DFT results

compound; symmetry; theory; net magnetic moment μ [μ_B/atom]
Rh3Ni5Mn8; No. 221; DFT (r2SCAN); 2.32